Calculated properties

| compound | symmetry | system | method | remark | E_vac − E_VBM [eV] |
|---|---|---|---|---|---|
| CsKO | C2/m | (001) surface, 13.5 Å film | r2SCAN | - | 1.8 |
| trigonal Cd2ZnBe3Se3Te3(10-10) | P31m, No. 157 | 12.2 Å film | revTPSS | - | 5.5 |
| CsTl2NbTe4 | I-42m | (001) surface, 18.0 Å film | MGGAC | - | 5.8 |
| scheelite-type TcCsO4(001) | I4_1/a, No. 88 | 7.0 Å film | PBEsol | - | 7.3 |
| orthorhombic ZnBaO2(100) | Pna2_1, No. 33 | 6.3 Å film | r2SCAN | - | 3.3 |
| tetragonal MgLiCsS2(100) | I-4m2, No. 119 | 8.3 Å film | SCAN+rVV10 | - | 5.3 |
| AlAsSiS | - | Ga_Al center in a sheet, 1 in 12 | r2SCAN+D3(BJ)-ATM | doubtful | 6.0 |
| orthorhombic AlGaNAs(100) | Pmn2_1, No. 31 | 13.9 Å film | HSE06 | - | 5.2 |
| tetragonal Zn3BeS4(100) | I-42m, No. 121 | 7.8 Å film | LDA | - | 6.4 |
| orthorhombic Ga2NP(110) | Pmc2_1, No. 26 | 6.1 Å film | r2SCAN | - | 5.7 |
| monoclinic TiBr2 | C2/m, No. 12 | freestanding sheet, 2 layers | LDA | - | 4.4 |
| monoclinic GaCdAgTe3(010) | Cm, No. 8 | 4.4 Å film | r2SCAN | - | 5.4 |